| crystal | symmetry | system | theory | remark | result |
|---|---|---|---|---|---|
| hexagonal nickel carbide | #182 | (11-20) facet, 11.3 Å film | GAM | - | D(E) averaged from about 0.2 eV below to about 0.2 eV above E_F 0.661 states/eV per atom |
| rhombohedral CoPt₃Se₈ | #166 | isolated sheet, 2 layers | GGA-PBEsol | doubtful | vacuum work function 5.48 eV |
| tetragonal SrAu₅Ga | #119 | - | PET-OMat-S (machine-learned potential) | - | atomic volume 20.4 Å³/atom |
| tetragonal MgHfBi | #139 | Cd at the Mg position, 10% Cd | optB88-vdW | - | D(E) averaged from about 0.4 eV below to about 0.4 eV above E_F 0.445 states/eV per atom |